Calculated properties

Compound	Method	Remark	Migration energy of the Ta–vacancy pair on Mo sites along [1-10] [eV]	Migration energy of the Ta–vacancy pair on Mo sites along [22-1] [eV]	Ta interstitial(cy) migration barrier along [22-1] [eV]
Ta diffusion along the Σ = 9 (114)[1-10] symmetric tilt boundary in body-centered cubic Mo	RPBE	the same calculation in r2SCAN missed its lab check	2.01	2.06	2.09